DFT results

formula & space group & case & method & ¹⁴N nuclear quadrupole coupling constant [MHz] & Voronoi atomic spin population ρ [electrons] \\
\hline
hexagonal gallium nitride & - & aluminum-on-gallium substitution next to a beryllium-on-gallium substitution (AlGa–BeGa), charge 0, spin 1/2, about Cs symmetry, nucleus: N with 4 Ga at 1.95 Å, 2.99 Å from the atom with the most spin, mean of 2 alike & r2SCAN on HSE06 geometries & 0.24 & 0.049 \\
h-boron nitride & P6$_3$/mmc & magnesium-on-boron substitution next to a nitrogen vacancy (MgB–VN), at the measured lattice, charge +1, spin 1/2, about Cs symmetry, nucleus: N with 3 B at 1.46 to 1.49 Å, 2.5 Å from the atom with the most spin, mean of 2 alike & r2SCAN on HSE06 geometries & 0.76 & 0.008 \\
wurtzite aluminum nitride & P6$_3$mc & rhenium-on-aluminum substitution (ReAl), charge +2, spin 1, about C3v symmetry, nucleus: N with 4 Al at 1.89 to 1.99 Å, 2.84 Å from the atom with the most spin & r2SCAN on HSE06 geometries & 0.81 & -0.004 \\
Si2N2O & Cmc21 & B on Si's site next to B on Si's site, charge -1, spin 1/2, about C1 symmetry, nucleus: N with 2 B at 1.68 to 1.69 Å and 1 Si at 1.79 Å, with the most spin & r2SCAN on HSE06 geometries & 3.76 & 0.822 \\